Calculated properties

With DFT-HSE06, we obtain for an O vacancy with added 2 F near the interface of SiO2 on Si0.5Ge0.5(001) strained to Si (0.3 Å into the Si0.5Ge0.5 from interface 1) (remark: one site in one model; this method missed its lab check) an isotropic Ge-73 hyperfine coupling constant of the atom with the largest spin density, charge state +1 of -114.6 MHz.